Computed values

Q: What does PBEsol on r2SCAN geometries give for an Hf atom dissolved interstitially in amorphous W$_{64}$B$_{20}$N$_{16}$ (optimized from starting points in the largest free-volume pockets, avg. over sites) (remark: not checked against measurements; a learned potential made the glass)?
A: The solution energy (against bulk Hf) is -0.63 eV.

Task: estimate the PBEsol on HSE06 geometries result for the Be$_{Si}$–O$_{i}$ complex in 4H-silicon carbide in P6$_3$mc (4H polytype, charge -1, spin 1/2, on the quasi-cubic site of Si, about Cs symmetry, nucleus: C with 3 Si at 1.85 to 1.87 Å and 1 Be at 1.92 Å, 3.06 Å from the atom with the most spin).
Answer: isotropic ¹³C hyperfine coupling a 31.0 MHz, axial ¹³C hyperfine coupling b (A∥ = a + 2b) 3.42 MHz and net spin on the atom (in its Voronoi cell) 0.038 electrons